DFT results

According to r2SCAN on r2SCAN+rVV10 geometries, a C atom (in CH3; bonded to 3 H, and to 3 Mo of the surface) of reacted HfCp2Me2 (split into C11H13Hf (on O) and CH3 (on Mo)) on O-covered Mo(110) (0.50 ML, threefold sites, 2×1) (coverage 0.89 per nm²) (remark: other products may be lower) has a net Bader charge of the carbon atom in the ground state of -0.51 e, a Bader charge on C in the core-hole state, including the charge of the hole of -1.25 e and a gain in QTAIM electron population of the adsorbate due to the core hole (exaggerates the charge transfer) of 0.58.
At the r2SCAN on r2SCAN+rVV10 geometries level, a C atom (bonded to 2 H, C and Si) of intact adsorbed Si(nPr)(OMe)3 on dried non-crystalline SiO2 with strained, surface-exposed Si and free OH at an areal density of 1.4 nm⁻² (coverage 0.69 per nm²) (remark: one small patch, and a learned potential made the glass; the surface is metastable, as it has a lower form) shows a net Bader charge of the carbon atom in the ground state of -0.62 e, a Bader charge on C in the core-hole state, including the charge of the hole of -1.36 e and a gain in QTAIM electron population of the adsorbate due to the core hole (exaggerates the charge transfer) of 0.10.
According to r2SCAN on r2SCAN+rVV10 geometries, a C atom (bonded to 3 H and N; one of 6 alike) of intact adsorbed ZrCp(NMe2)3 on a-Si3N4 surface at coverages of 4.3 nm⁻² for NH2 and 4.3 nm⁻² for NH (coverage 0.86 per nm²) (remark: one small patch, and a learned potential made the glass; the surface is metastable, as it has a lower form; partly dissociated, with a bond stretched by over 18%; a bond of the surface opens) has a net Bader charge of the carbon atom in the ground state of 0.32 e, a Bader charge on C in the core-hole state, including the charge of the hole of -0.75 e, a gain in QTAIM electron population of the adsorbate due to the core hole (exaggerates the charge transfer) of 0.11 and a range of initial-state C 1s core-level shifts among like atoms (max − min) of 0.31 eV.
According to r²SCAN, an added C atom (bonded to 1 N at 1.32 Å and 3 Ti at 1.99 to 2.34 Å; in the electrode's outer plane) at interstitial C (in the electrode's outer plane) in a stack of amorphous HfO2 between TiN(001) electrodes with 5.2 more O per nm² (remark: one small model of the interface; the stack has a lower, rebuilt form; includes a wider rearrangement of the stack; atoms move off their sites) has a ground-state net Bader charge on the carbon atom of -0.45 e.
At the r2SCAN on r2SCAN+rVV10 geometries level, a C atom (in C3H8AlO2; bonded to H, O and 2 C) of the adsorbed product of the step O-AlMe(OiPr)* + H2O → O-Al(OH)(OiPr)* + CH4 (earlier: AlMe2(OiPr) monomer binds at O-H and loses Me as CH4) on amorphous InGaZnO4 with 6.9 OH per nm² (coverage 0.86 per nm²) (remark: one small patch, and a learned potential made the glass; the surface is metastable, as it has a lower form; the product may have lower forms) shows a net Bader charge of the carbon atom in the ground state of 0.53 e, a Bader charge on C in the core-hole state, including the charge of the hole of -0.58 e and a gain in QTAIM electron population of the adsorbate due to the core hole (exaggerates the charge transfer) of 0.15.
At the r²SCAN level, aluminum replacing indium paired with carbon replacing oxygen (AlIn–CO) in bixbyite indium sesquioxide (charge +2, on the In site with 6 O at 2.13 to 2.23 Å, atom: C with 2 O at 1.29 Å and 1 Al at 1.91 Å, part of the defect) shows a net Bader charge on C in the ground state of 1.00 e.
According to r2SCAN on r2SCAN+rVV10 geometries, a C atom (bonded to 3 H and C; C-C 1.49 Å) of gaseous 4-methylamino-3-penten-2-one (Hacnac) (isolated molecule) has a net Bader charge of the carbon atom in the ground state of 0.00 e and a Bader charge on C in the core-hole state, including the charge of the hole of -1.12 e.
At the r2SCAN on r2SCAN+rVV10 geometries level, a C atom (bonded to 3 F and C; one of 2 alike) of intact adsorbed hexafluoroacetylacetone (enol) on bare α-Al2O3 (0001) substrate (coverage 0.73 per nm²) (remark: at best metastable, as a reacted form is lower; a bond of the surface opens) shows a net Bader charge of the carbon atom in the ground state of 1.76 e and a range of initial-state C 1s core-level shifts among like atoms (max − min) of 0.18 eV.
According to r2SCAN on r2SCAN+rVV10 geometries, a C atom (bonded to O and 2 C, and to Si of the surface) of intact adsorbed acetone on clean Si(100)-p(2×2) with buckled dimers (coverage 0.85 per nm²) has a net Bader charge of the carbon atom in the ground state of -0.07 e, a Bader charge on C in the core-hole state, including the charge of the hole of -0.83 e and a gain in QTAIM electron population of the adsorbate due to the core hole (exaggerates the charge transfer) of 0.41.
According to r2SCAN on r2SCAN+rVV10 geometries, a C atom (bonded to 2 C and N, and to Ir of the surface) of intact adsorbed aniline on adsorbate-free Ir (111) facet (coverage 0.98 per nm²) has a net Bader charge of the carbon atom in the ground state of 0.19 e, a Bader charge on C in the core-hole state, including the charge of the hole of -0.80 e and a gain in QTAIM electron population of the adsorbate due to the core hole (exaggerates the charge transfer) of 0.91.
At the r2SCAN on r2SCAN+rVV10 geometries level, a C atom (bonded to 3 H and C; 2.1 Å above the adsorbate-free surface's top heavy atom) of intact adsorbed acetylacetone (enol) on Ru(0001), with a quarter layer of O in hcp hollows (2×2) (coverage 0.99 per nm²) shows a net Bader charge of the carbon atom in the ground state of 0.00 e, a Bader charge on C in the core-hole state, including the charge of the hole of -1.16 e and a gain in QTAIM electron population of the adsorbate due to the core hole (exaggerates the charge transfer) of 0.52.
At the r2SCAN on r2SCAN+rVV10 geometries level, a C atom (in C4F6, which has no bond to the surface; bonded to 2 F and 2 C; one of 2 alike) of reacted octafluorocyclobutane (split into C4F6 (with no bond to the surface) and 2 × F (on Si)) on bare NiSi(010), in the setting Pnma, whose b is the shortest axis (coverage 0.89 per nm²) (remark: the thin slab distorts; the surface is metastable, as it has a lower form; other products may be lower; a charge-transfer final state, so the main line may lie higher) shows a Bader charge on C in the core-hole state, including the charge of the hole of 0.25 e and a gain in QTAIM electron population of the adsorbate due to the core hole (exaggerates the charge transfer) of 0.52.
According to r²SCAN, carbon replacing nitrogen (CN) in boron nitride (space group F-43m, #216) (charge +1, atom: C with 4 B at 1.55 to 1.85 Å, part of the defect) has a net Bader charge on C in the ground state of -1.90 e.
At the r2SCAN on r2SCAN+rVV10 geometries level, a C atom (bonded to H, 2 C and Ru; one of 5 alike) of intact adsorbed (benzene)(1,3-cyclohexadiene)ruthenium on bare TiN(100) (coverage 0.86 per nm²) (remark: partly dissociated, with a bond stretched by over 18%) shows a net Bader charge of the carbon atom in the ground state of -0.07 e, a Bader charge on C in the core-hole state, including the charge of the hole of -1.11 e, a gain in QTAIM electron population of the adsorbate due to the core hole (exaggerates the charge transfer) of 0.76 and a range of initial-state C 1s core-level shifts among like atoms (max − min) of 0.48 eV.
At the r2SCAN on r2SCAN+rVV10 geometries level, a C atom (bonded to 3 H and Si; one of 2 alike) of gaseous dimethylsilane (SiH2Me2) (isolated molecule) shows a net Bader charge of the carbon atom in the ground state of -0.76 e and a Bader charge on C in the core-hole state, including the charge of the hole of -1.40 e.
At the r2SCAN on r2SCAN+rVV10 geometries level, a C atom (in C6H16HfN2; bonded to 3 H and C; one of 2 alike) of the adsorbed product of the step O-H* + O-Hf(NEtMe)3* → (O)2Hf(NEtMe)2* + HNEtMe (earlier: Hf(NEtMe)4 binds at O-H and loses NEtMe as HNEtMe) on hydroxylated hexagonal La2O3(0001), with 10.0 OH per nm² (coverage 0.83 per nm²) (remark: one of several forms of this termination; the surface is metastable, as it has a lower form; the product may have lower forms) shows a net Bader charge of the carbon atom in the ground state of 0.01 e and a range of initial-state C 1s core-level shifts among like atoms (max − min) of 0.19 eV.